Calculated properties

Crystal	Symmetry	Method	Remark	Energy of formation [eV/atom]
monoclinic strontium technetium oxide (SrTcO₃)	C2/m	SOGGA	doubtful: it includes the strain energy of another functional's geometry	-2.12
monoclinic AgInSeTe	P2₁	LDA	doubtful: it includes the strain energy of another functional's geometry	-0.14